Within PBEsol on HSE06 geometries, substitutional P on the O site (PO) in MgO (defect charge 0, electron spin 1/2, symmetry close to trigonal D_3d) is found to have a net spin on all the Mg atoms of 0.15 electrons, a net spin on all the O atoms of 0.31 electrons and a net spin on all the P atoms of 0.54 electrons.